Simulation summary

| compound | symmetry | system | functional | remark | energy of substitution [eV] |
|---|---|---|---|---|---|
| Zn$_2$SiO$_4$ phase II | - | Sn$_{Si}$ defect, 1 in 4 | LDA | doubtful: it includes the strain energy of another functional's geometry | 4.99 |
| HfZr$_2$TaS$_8$ | - | Y$_{Zr}$ defect (site 1 of 2) in a sheet, 1 in 4 | PET-OMAD-S (machine-learned potential) | - | -0.47 |
| Re$_3$MoO$_{12}$ | P4/mmm | N$_{O}$ defect (site 4 of 4), 1 in 24 | WC | doubtful: it includes the strain energy of another functional's geometry | 3.31 |
| Cu$_2$Cd$_3$Sn$_3$O$_8$ | C2 | Al$_{Sn}$ defect (site 2 of 2), 1 in 6 | GGA-PBEsol | - | -2.20 |
| Sc$_3$AlN$_4$ | Cmmm | S$_{N}$ defect (next to 1 Al and 5 Sc), 1 in 16 | GGA-PBEsol | - | 1.74 |
| Ag$_6$InSn | Pmm2 | Mg$_{In}$ defect, 1 in 4 | r2SCAN+rVV10 | - | -0.71 |
| Ge2SiC | P-4m2 | P substituting for Ge, 1 in 16 | LDA | doubtful: it includes the strain energy of another functional's geometry | 0.22 |
| BC$_2$N | Pmm2 | Al$_{B}$ defect, 1 in 8 | GGA-PBEsol | doubtful | 4.20 |
| InGa$_3$Al$_2$N$_6$ | P$\bar{4}$m2 | Pb$_{In}$ defect, 1 in 4 | PW91 | doubtful: it includes the strain energy of another functional's geometry | 2.29 |
| Ti$_3$AlC$_2$ | P6$_3$/mmc | Si$_{C}$ defect, 1 in 16 | GGA-PBE | - | 3.50 |
| Cd$_2$SeTe | P3m1 | As$_{Te}$ defect, 1 in 9 | GGA-PBE | - | 1.35 |
| BaCaSb$_4$ | Pm | Ge$_{Sb}$ defect (site 4 of 4), 1 in 16 | MACE-MPA-0 (machine-learned potential) | - | 0.23 |
| SiGe | I-4m2 | In substituting for Si (next to 2 Ge and 2 Si), 1 in 15 | PET-MAD-S 1.6 (machine-learned potential) | - | 0.60 |
| In$_2$GaAlN$_4$ | I$\bar{4}$ | Cd$_{Ga}$ defect, 1 in 4 | GGA-PBEsol | doubtful: it includes the strain energy of another functional's geometry | 3.64 |
| NbC | I4/mmm | Ta$_{Nb}$ defect, under +0.75% of biaxial strain in the (001) plane, 1 in 16 | LDA | doubtful: it includes the strain energy of another functional's geometry | -0.08 |
| CsBr | I4/mmm | Te$_{Br}$ defect, under -1.5% of biaxial strain in the (001) plane, 1 in 16 | PET-OMat-S (machine-learned potential) | - | 2.95 |